{"compound": "Pt1 S5 Se5 Sn4", "space_group": "Cm", "system": "isolated sheet, 2 layers", "method": "r²SCAN+D3(BJ)", "cleaving energy [J m-2]": 0.30}
{"compound": "tetragonal yttrium dicarbide", "space_group": "I4/mmm", "system": "barium atom occupying an yttrium lattice site, 1 in 8", "method": "DFT-r2SCAN", "a [Å]": 3.756, "unit-cell parameter c [Å]": 6.293, "average distance from the dopant site to its 10 nearest neighbors [Å]": 2.823, "per-atom volume change ΔV/V_0 [%]": 6.245}
{"compound": "Ru1 Se1 Te1 (010) surface", "space_group": "P21/c", "system": "12.3 Å film", "method": "HISS+SOC", "calculated smallest valence-to-conduction band gap at the same k-point [eV]": 1.571}
{"compound": "Co4 Fe1 Ni4", "space_group": "I4/mmm", "method": "OFR2", "net magnetization [μB per atom]": 1.32}